Computed values

Crystal  Symmetry  Theory  Formation energy [eV/atom]  observed
rhombohedral thallium chlorate  R3m, no. 160  r2SCAN  -0.34  TlClO3 (phase not stated): formation enthalpy -134 kJ/mol (298 K)
orthorhombic NaCdAs  Pnma, no. 62  HSE06+D3  -0.48  -
monoclinic Pt2O3F2  C2/m, no. 12  r2SCAN  -0.88  -
cubic BaPb3  Pm-3m, no. 221  PBE  -0.37  BaPb3 (R-3m): formation enthalpy -0.455 eV/atom (298 K)
RbSnBr3  Imma  r2SCAN+rVV10  -1.30  -
LiGeON  Pca21  PBE0  -1.24  -
monoclinic Rb3GeS3  C2/m, no. 12  r2SCAN+rVV10  -1.08  -
PdPtSe2  Pmmm  r2SCAN  -0.37  -
trigonal NaSn2P2  P-3m1, no. 164  r2SCAN+rVV10  -0.22  -
cubic cobalt diphosphide  Pa-3, no. 205  r2SCAN  -0.27  -
tetragonal zinc aluminum selenide  I-4, no. 82  r2SCAN  -0.99  -
monoclinic Hg3BrF5  Cm, no. 8  r2SCAN+D4  -1.40  -
rhombohedral Na3Ag3Sb2  R-3m, no. 166  r2SCAN+rVV10  -0.30  -
AgIn2PS2  I-4m2  r2SCAN+rVV10  -0.47  -
monoclinic SrPb3GeSe5  Cm, no. 8  r2SCAN+rVV10  -0.88  -
cubic Sc2CuAl  Fm-3m, no. 225  r2SCAN  -0.35  -